Calculated properties

Task: estimate the HSE06 ΔSCF on r2SCAN+rVV10 geometries result for a surface O atom (bonded to H and Si, and to Mg of the adsorbate; level with the adsorbate-free surface's top heavy atom) beside the adsorbed product of the step O-Mg(C5H5)* + NH3 → O-Mg(NH2)* + CpH (earlier: MgCp2 binds at O-H and loses Cp as CpH) on α-cristobalite SiO2 (101) with silanol number αOH = 4.9 nm⁻² (single silanols) (surface coverage 0.61 nm⁻²) (remark: its lab check passed, but had no case like this; the product may have lower forms).
Answer: core-level O 1s binding energy (from the vacuum level of the adsorbate-free surface, calibrated to one measured line) 539.88 eV and core-level O 1s binding-energy shift (relative to the substrate's own line) 1.92 eV